Within r2SCAN, the (102) surface of ZrGeTe3 (Pnma) is found to have a surface energy σ of 0.07 J m⁻².
Within r²SCAN+rVV10, the (110) surface of BiGa2Se4 (P4/nnc) is found to have a surface energy σ of 0.41 J m⁻².
The (10-11) face of Nb4GaC2 (P6_3/mmc, no. 194) was studied in r2SCAN, where its surface energy σ equals 2.48 J m⁻².
The (110) face of rock-salt lead monotelluride (Fm-3m, no. 225) was studied in r²SCAN+rVV10, where its surface energy σ equals 0.44 J m⁻².
The (20-23) face of ScTi (P-6m2, no. 187) was studied in r2SCAN, where its surface energy σ equals 1.46 J m⁻².
The (001) surface of TbSnO3Cl (C2/m) was studied in r2SCAN, where its surface energy σ equals 0.45 J m⁻².
The (110) face of Ba2Bi (I4/mmm, no. 139) was studied in r²SCAN+rVV10 (remark: perhaps lowered by a distortion), where its surface energy σ equals 0.45 J m⁻².
The (10-1) face of Nb2Se3 (P2_1/m, no. 11) was studied in r²SCAN+rVV10, where its surface energy σ equals 0.35 J m⁻².
The (210) face of NaErTi2O6 (Pmn2_1, no. 31) was studied in r²SCAN+rVV10, where its surface energy σ equals 1.43 J m⁻².
Within r²SCAN+rVV10, the (100) face of Y6Ir5 (C2/m, no. 12) is found to have a surface energy σ of 1.18 J m⁻².
Within PBEsol, the (010) face of Nd2Rh3Al9 (Cmcm, no. 63) is found to have a surface energy σ of 1.75 J m⁻².
The (061) surface of BaCd4Ge2 (Cmmm) was studied in r2SCAN (remark: perhaps lowered by a distortion), where its surface energy σ equals 0.59 J m⁻².
Within r2SCAN, the (111) face of TcCo2Ga4 (P4/mmm, no. 123) is found to have a surface energy σ of 1.54 J m⁻².
Within r2SCAN, the (012) face of AlSiP3 (Pnma, no. 62) (remark: may be polar) is found to have a surface energy σ of 0.88 J m⁻².
Within r2SCAN, the (211) face of FeB-type titanium monoboride is found to have a surface energy σ of 3.01 J m⁻².
The (103) surface of Y2BC2 (I4/mmm) was studied in PBEsol, where its surface energy σ equals 1.83 J m⁻².
Within r²SCAN+rVV10, the (31-2) face of Na7Cd5 (C2/m, no. 12) is found to have a surface energy σ of 0.45 J m⁻².
Within r²SCAN+rVV10, the (130) face of Ti3ZnN (Cmcm, no. 63) is found to have a surface energy σ of 2.29 J m⁻².
The (20-1) face of Zr2TiN2 (C2/m, no. 12) was studied in r2SCAN, where its surface energy σ equals 1.70 J m⁻².
Within r²SCAN+rVV10, the (010) face of Mn3Pd7 (C2/m, no. 12) is found to have a surface energy σ of 2.02 J m⁻².
The (141) face of Cu3SeBr2 (Imm2, no. 44) was studied in r2SCAN, where its surface energy σ equals 0.20 J m⁻².
Within r2SCAN, the (21-32) face of Zr5Al3C (P6_3/mcm, no. 193) is found to have a surface energy σ of 1.94 J m⁻².
The (100) surface of Sr3Bi5O12 (Ia-3d) was studied in r2SCAN (remark: perhaps lowered by a distortion), where its surface energy σ equals 0.23 J m⁻².
Within r²SCAN+rVV10, the (100) surface of Zn2SnO4 (P4122) is found to have a surface energy σ of 1.40 J m⁻².
The (001) face of TlYP2Se6 (P2_1, no. 4) was studied in r²SCAN+rVV10, where its surface energy σ equals 0.27 J m⁻².
Within r²SCAN+rVV10, the (0001) face of Ca2In2SeS4 (P-3m1, no. 164) is found to have a surface energy σ of 0.14 J m⁻².
The (100) surface of Sr2CuGa7 (P4mm) was studied in r2SCAN, where its surface energy σ equals 0.86 J m⁻².
Within r2SCAN, the (10-10) face of V4AlC3 MAX phase is found to have a surface energy σ of 2.14 J m⁻².
Within r2SCAN, the (012) face of LiGeTe2 (P-1, no. 2) (remark: perhaps lowered by a distortion) is found to have a surface energy σ of 0.33 J m⁻².
Within r2SCAN, the (210) face of ordered In0.25Al0.75As (P-43m, no. 215) is found to have a surface energy σ of 0.98 J m⁻².
The (100) face of ScMn2Pd9 (P4/mmm, no. 123) was studied in r2SCAN, where its surface energy σ equals 1.71 J m⁻².
The (105) face of Y3Sb2Te (Immm, no. 71) was studied in r²SCAN+rVV10, where its surface energy σ equals 0.84 J m⁻².